formula, symmetry, case, expt., functional, remark, result
Cu3Ge, Pm-3m, "(111) surface, 14.8 Å film", "Cu3Ge (Pmmn): work function 4.47 eV (epitaxial film on sapphire, average value, Kelvin probe force microscopy)", r²SCAN+SOC, -, work function 4.78 eV
ZrPS, "C2/m, no. 12", "neutral S vacancy, 30-site supercell, all Δμ = 0 relative to the elemental phases", -, DFT (LDA), doubtful: it includes the strain energy of another functional's geometry, formation energy 3.32 eV
AgBS2, -, "(001) film, about 9 Å thick (on the ordered crystal's own axes), with O for the outermost S", -, HSE12, -, calculated smallest direct gap 3.397 eV
(001)-oriented MoZrSi surface, "Pnma, no. 62", 12.3 Å thick film, -, optB88-vdW, -, density of states within about 0.2 eV of the Fermi level 0.604 states/eV per atom